DFT results

r2SCAN predicts that YMgAu2 (Fm-3m, no. 225) has an unscreened free-carrier plasma energy ħω_p of 6.67 eV, a lowest plasmon energy of 11.82 eV, a plasmonic quality factor −ε1/ε2 at 633 nm of 1.8, a solar absorptance of an opaque sample of 26 %, a daylight transmittance of a 10 nm film of 53 % and an average imaginary part of the interband relative permittivity (800–2500 nm) of 25.
r2SCAN predicts that Sc4Ni2RuGa (R-3m, no. 166) has an unscreened free-carrier plasma energy ħω_p of 3.97 eV, a smallest principal value of unscreened ħω_p of 3.88 eV, a lowest plasmon energy of 13.59 eV, a solar absorptance of an opaque sample of 44 %, a daylight transmittance of a 10 nm film of 34 % and a width of the hyperbolic region of 0.00 eV.
r2SCAN predicts that DyPd2Si2 (I4/mmm, no. 139) has an unscreened free-carrier plasma energy ħω_p of 5.60 eV, a smallest principal value of unscreened ħω_p of 4.78 eV, a plasmonic quality factor −ε1/ε2 at 633 nm of 0.47, a solar absorptance of an opaque sample of 39 %, a daylight transmittance of a 10 nm film of 43 % and an average imaginary part of the interband relative permittivity (800–2500 nm) of 27.
r2SCAN gives YRhBN (P4/nmm) an unscreened free-carrier plasma energy ħω_p of 3.44 eV, a smallest principal value of unscreened ħω_p of 3.35 eV, a lowest plasmon energy of 16.89 eV, a solar absorptance of an opaque sample of 54 %, a daylight transmittance of a 10 nm film of 39 % and a width of the hyperbolic region of 0.00 eV.
r2SCAN gives BaCu3Si (P4/nmm, no. 129) an unscreened free-carrier plasma energy ħω_p of 4.48 eV, a smallest principal value of unscreened ħω_p of 3.54 eV, a lowest plasmon energy of 11.91 eV, a plasmonic quality factor −ε1/ε2 at 633 nm of 0.15, a solar absorptance of an opaque sample of 45 % and a daylight transmittance of a 10 nm film of 32 %.
r2SCAN predicts that DyCoIn5 (P4/mmm) has an unscreened free-carrier plasma energy ħω_p of 4.40 eV, a smallest principal value of unscreened ħω_p of 3.50 eV, a lowest plasmon energy of 12.57 eV, a solar absorptance of an opaque sample of 39 %, a daylight transmittance of a 10 nm film of 12 % and a width of the hyperbolic region of 0.00 eV.
r2SCAN gives tin (I4_1/amd, no. 141) an unscreened free-carrier plasma energy ħω_p of 9.18 eV, a smallest principal value of unscreened ħω_p of 8.98 eV, a lowest plasmon energy of 13.46 eV, a plasmonic quality factor −ε1/ε2 at 633 nm of 1.8, a solar absorptance of an opaque sample of 13 % and a daylight transmittance of a 10 nm film of 13 %.
r2SCAN gives Sr2YScS4 (P2/m, no. 10) an unscreened free-carrier plasma energy ħω_p of 4.08 eV, a smallest principal value of unscreened ħω_p of 3.51 eV, a lowest plasmon energy of 2.12 eV, an energy width of the transparent range above the plasmon of 1.60 eV, a plasmonic quality factor −ε1/ε2 at 633 nm of 0.42 and a solar absorptance of an opaque sample of 54 %.